PBEsol run on ordered CdS₀.₂Te₀.₈ (R3m, #160), +0.8% uniaxial strain along [1-100] finished: frequency of the lowest Γ-point optical mode (negative values denote imaginary frequencies) = 20.79 1/cm
PBEsol run on CrNi₄ (I4/m, #87), on the lattice of MoNi4 finished: frequency of the lowest Γ-point optical mode (negative values denote imaginary frequencies) = 183.7 1/cm